Calculated properties

HSE06 on r2SCAN geometries run on am-InGaZnO4, Ga atom (bonded to 4 O; 2.48 Å from the defect) at interstitial H (charge -1; as a hydroxyl; nearest metals Ga at 2.5 Å, Ga at 2.7 Å, In at 2.7 Å, Zn at 2.7 Å and Ga at 2.8 Å) (remark: such values missed their lab check; a learned potential made the glass; it may ionize in a larger cell; metals trap two of the electrons, and in HSE06 such forms are almost never as stable as charge +1; includes a lasting rearrangement of the glass) finished: nuclear quadrupole coupling constant C_Q of ⁷¹Ga = 19.1 MHz